Crystal & Space group & System & Theory & Remark & Result \\
\hline
gaseous SbCl2(OiPr) & - & name: dichloro(isopropoxo)antimony & G0W0@ωB97X-D3(BJ)//ωB97X-D3(BJ) & not checked against measurements & binding energy of occupied level 2 counted down from the HOMO, degenerate levels counted once 10.7 eV; binding energy of occupied level 3 counted down from the HOMO, degenerate levels counted once 11.3 eV; binding energy of occupied level 4 counted down from the HOMO, degenerate levels counted once 11.5 eV; binding energy of occupied level 5 counted down from the HOMO, degenerate levels counted once 11.9 eV; binding energy of occupied level 6 counted down from the HOMO, degenerate levels counted once 12.1 eV; binding energy of occupied level 7 counted down from the HOMO, degenerate levels counted once 12.6 eV \\
bare Ge(100) slab with p(2×2) dimer buckling & - & Cl atom (bonded to Ta; Cl-Ta 2.33 Å; one of 3 alike) of intact adsorbed TaCl5, coverage 0.78 per nm² & HSE06 ΔSCF on r2SCAN+rVV10 geometries & its lab check passed, but had no case like this; less sure, as electrons probably drifted into a level that the hole pulls down & Cl 2p3/2 core-level binding energy (CLBE, from the surface's pre-adsorption vacuum level, aligned to one measured peak) 203.81 eV \\
adsorbed Ti(C$_6$H$_6$)$_2$ on Si/Ti-terminated Ti$_5$Si$_3$(0001) & - & - & RPBE//rev-vdW-DF2 & the same calculation in rev-vdW-DF2 missed its lab check & adsorption energy E$_{ads}$ (negative = bound) -0.50 eV; formation energy w.r.t. Ti(s) + CH$_4$(g) + H$_2$(g) 13.94 eV \\
amorphous In-Zn-O with In:Zn = 1:2 & - & O atom (bonded to 2 In and 2 Zn at 2.01 to 2.17 Å), defect-free, quenched sample 6 & r2SCAN with semicore states & such values missed their lab check; a learned potential made the glass & ¹⁷O NMR quadrupolar coupling parameter C_Q -1.20 MHz \\
single Ir atom adsorbed on Au(111) at a biaxial strain of −3% & - & - & transition-state theory on PBEsol with r2SCAN+rVV10's prefactor & not checked against measurements; functionals disagree on its spin; the prefactor is assumed, and may be tenfold off & site-exchange rate per path with a top-layer atom, 25 °C 0.14 s⁻¹; site-exchange rate per path with a top-layer atom, 100 °C 67 s⁻¹; site-exchange rate per path with a top-layer atom, 250 °C 75000 s⁻¹; site-exchange rate per path with a top-layer atom, 400 °C 3.7e+06 s⁻¹ \\
C54 TiSi$_2$(001)/wurtzite AlN(000$\bar{1}$) (N-terminated) coincidence interface with Cl at a substitutional Ti site & - & most stable site, one solute atom per 0.79 nm², matched at 4:9 surface cells, rotated by 0.1°, AlN strained by 2.5% and 1.9%, with a the shortest axis and c the longest & DFT (r2SCAN) & an idealized interface, with no sites tried inside the AlN & r$_{min}$(Cl–Ti) measured from the solute 2.45 Å; r$_{min}$(Cl–Si) measured from the solute 2.53 Å; r$_{min}$(Cl–Al) measured from the solute 2.65 Å; r$_{min}$(Cl–N) measured from the solute 2.78 Å; Q$_{Bader}$(Cl solute) -0.80 e; V$_{Vor}$(Cl solute) 17.1 Å³ \\
TaC & Fm-3m & S trapped at a vacancy of Ta, S next to 5 Ta and 6 C, host C displaced off the lattice sites & DFT (r2SCAN) & - & smallest ħω of the three localized S modes in a rigid host lattice 35 meV; S vibrational energy ħω (middle of three modes, frozen host lattice) 52 meV; highest S vibrational frequency ħω in the rigid-lattice approximation 53 meV \\
aluminum nitride & - & V$_\text{N}$-Zr$_\text{Al}$, charge 0, spin 1, about Cs symmetry, nucleus: Zr with 4 N at 2.10 to 2.86 Å, part of the defect and with the most spin & hybrid DFT (HSE06) & hardly checked against measurements for such a metal; much of the isotropic part may be the PAW potential's error; the isotropic part is numerically unsure by about 3 MHz; the orbital term is left out, and may be large; the isotropic part lacks core polarization & ⁹¹Zr principal hyperfine coupling constant of smallest magnitude -6.43 MHz; ⁹¹Zr principal hyperfine coupling constant of intermediate magnitude 10.8 MHz; ⁹¹Zr principal hyperfine coupling constant of largest magnitude 17.6 MHz \\
amorphous SiO2 with 4.1 OH per nm² & - & reaction O-H* + O-Al(NMe2)2* → (O)2Al(NMe2)* + HNMe2 (later ligand exchange; following O-H* + Al(NMe2)3 → O-Al(NMe2)2* + HNMe2; the grafted Al is bonded to one O and one OH of the surface), 1.45 nm² cell & r2SCAN+rVV10 & one patch of a glass that a learned potential made & ε$_{HOMO}$ of the starting slab relative to the vacuum level -5.08 eV; lowest unoccupied energy level of the starting slab with respect to vacuum -1.53 eV; μ$_z$(TS) − μ$_z$(initial surface) per cell with z pointing out of the surface 0.63 e Å \\
wurtzite-type Al$_{0.86}$B$_{0.14}$N(0001) capacitor with N-terminated TaN(111) electrodes at zero bias & - & 8 cation planes thick, ordered alloy with zigzag chains of the rarer cation, rock-salt TaN strained to fit the film, single domain, planes counted from the interface that the polarization points away from & r2SCAN+rVV10 & not checked against measurements; an electrode reconstructed; an interface reacted & Fermi-level density of states of cation layer 1 0.00037 per eV per cation; Fermi-level density of states of cation layer 2 3.9e-05 per eV per cation; Fermi-level density of states of cation layer 3 4.8e-06 per eV per cation; Fermi-level density of states of cation layer 4 3.1e-06 per eV per cation; Fermi-level density of states of cation layer 5 1.8e-05 per eV per cation; Fermi-level density of states of cation layer 6 0.00013 per eV per cation \\
ordered Hf$_{0.5}$Zr$_{0.5}$O$_2$ & #7 & La$_\text{Hf}$-C$_\text{O}$, polar orthorhombic phase, Hf and Zr in alternate (001) planes, charge 0, spin 1/2, on the O site with 2 Hf and 2 Zr at a mean 2.19 Å, about C1 symmetry, nucleus: La with 7 O at 2.29 to 2.79 Å and 1 C at 2.58 Å, part of the defect, 2.58 Å from the atom with the most spin & PBEsol on HSE06 geometries & this charge is never the stable one & spin density integrated over the atom's Voronoi cell 0.021 electrons \\
reaction Ir(C2H4)2(Cp)* → Ir(C2H4)(Cp)* + C2H4* on Ir(111) precovered with 1.9 (Cp) per nm² & - & 1.61 nm² cell & optB88-vdW//rev-vdW-DF2 & the same calculation in rev-vdW-DF2 missed its lab check on clean surfaces' barriers; the layer has a lower arrangement that the search missed; the barrier may be too high, as the path starts above the reactants' lowest state & energy barrier for the surface reaction from the adsorbed initial state 1.29 eV; energy of the activated complex relative to the reactant in the gas phase 0.07 eV \\
gas-phase ligand exchange Ru(Me-amd)2(CO)2 + SiH(CH3)3 → RuH(Me-amd)(CO)2 + Si(CH3)3(N(C(CH3)(NCH3))(CH3)) & - & Me-amd: N,N'-dimethylacetamidinate & ωB97M-V//ωB97X-D3(BJ) & - & Eckart-barrier tunneling enhancement factor at the highest saddle point at 100 °C 1; Eckart-barrier tunneling enhancement factor at the highest saddle point at 200 °C 1; Eckart-barrier tunneling enhancement factor at the highest saddle point at 300 °C 1; Eckart-barrier tunneling enhancement factor at the highest saddle point at 400 °C 1 \\
amorphous Ga-Zn-O with Ga:Zn = 2:1 & - & Ga atom (bonded to 4 O; 3.41 Å from the defect) at an O vacancy holding one H (charge +1; as H on metal; the missing O was bonded to 2 Ga and 1 Zn; nearest metals Ga at 1.8 Å, Zn at 2.1 Å, Ga at 2.7 Å, Ga at 3.6 Å and Ga at 3.6 Å) & DFT (r2SCAN) & not checked against measurements; a learned potential made the glass; without the cell's charged background, about 0.2 eV higher per unit of positive charge; with the core hole its sign may differ & initial-state chemical shift of the Ga 1s binding energy from its mean in the defect-free film 0.56 eV; initial-state chemical shift of the Ga 1s XPS binding energy from the same atom's defect-free value 0.18 eV \\
α-PbO$_2$ form of TiO$_2$ co-doped on the Ti sublattice with 1 Be and 1 W per 16 formula units & - & lowest arrangement found, stress-free & DFT-PBEsol & the same calculation in r2SCAN+rVV10 missed its lab check; the rutile cell is partly reconstructed; the rutile cell can't hold a distortion that may lower it; the α-PbO2-type cell is partly reconstructed; these methods wrongly put other TiO2 phases below rutile; the α-PbO2-type cell's phonons weren't tested & energy relative to rutile -2.5 meV per formula unit \\
free-standing (101) slab of tetragonal (P42/nmc) HfO$_2$ with 5 cation layers & - & indexed on a 3.6 × 3.6 × 5.2 Å cell, with 2 × (O replaced by NH) on each face per 45 Å² cell & r2SCAN+rVV10 & not checked against measurements; the bare film is only metastable; it may have no barrier to the lower form; only metastable & substitution energy relative to the clean slab, per O replaced by NH, with NH$_3$ as reactant and H$_2$O as by-product (negative if exothermic) 0.959 eV \\